Calculated properties

crystal	system	functional	remark	result
amorphous InGaSnOx (In:Ga:Sn = 46:37:17)	-	r²SCAN+rVV10	a learned potential made the glass; this method failed its lab check; its conductivities tend to be low	thermal conductivity at 100 K from Allen-Feldman theory 0.438 W/m-K; thermal conductivity at 150 K from Allen-Feldman theory 0.576 W/m-K; thermal conductivity at 200 K from Allen-Feldman theory 0.669 W/m-K; thermal conductivity at 250 K from Allen-Feldman theory 0.734 W/m-K; thermal conductivity at 400 K from Allen-Feldman theory 0.835 W/m-K; thermal conductivity at 500 K from Allen-Feldman theory 0.865 W/m-K
amorphous O-Si (33.3 at.% Si, balance O)	C at an interstitial site (C_i), mean over sites, Fermi level at the valence band's top, against graphite	DFT-r2SCAN	the same calculation in HSE06 failed its lab check; a learned potential made the glass	ΔEf (charge state +2) 0.41 eV; ΔEf (charge state +1) 2.27 eV; ΔEf (charge state 0) 4.05 eV; ΔEf (charge state -1) 9.07 eV; ΔEf (charge state -2) 15.30 eV